DFT results

According to rVV10, a neutral vacancy on the Be sublattice (VBe) (site 1 of 2) in Be2H3BO5 in P1 (33-atom cell, from the pure elements) has an energy of formation of 9.6 eV. According to GGA-PBEsol, neutral antisite Pd on the Ca sublattice (PdCa) in PdRhCa2N in P4/mmm (40-atom cell, from the pure elements) has an energy of formation of 2.2 eV. According to r²SCAN+SOC, a neutral B interstitial in HfTa5C5 in C2/m (33-atom cell, from the pure elements) (remark: doubtful: it includes the strain energy of another functional's geometry) has an energy of formation of -1.2 eV. According to GGA-PBEsol, a neutral Sr vacancy in Sr2CaAu4Ga3 in P-4m2 (30-atom cell, from the pure elements) has an energy of formation of 2.8 eV. According to vdW-DF-cx, a neutral vacancy on the Cu sublattice (VCu) (site 2 of 3) in Cu4Sr2AsSb3 in P-4m2 (30-atom cell, from the pure elements) (remark: doubtful: it includes the strain energy of another functional's geometry) has an energy of formation of 0.3 eV. According to GGA-PBEsol, a neutral Cu vacancy (site 3 of 3) in Ni2Cu5Al in Pbam (32-atom cell, from the pure elements) has an energy of formation of 1.4 eV. According to GGA-PBEsol, a neutral vacancy on the W sublattice (VW) in ZnWNb6 in I4/mmm (32-atom cell, from the pure elements) has an energy of formation of 2.2 eV. At the SevenNet-l3i5 (machine-learned potential) level, a neutral Hf vacancy (site 1 of 3) in Hf3Ti2NbO10 in Cm (48-atom cell, from the pure elements) shows an energy of formation of 2.4 eV.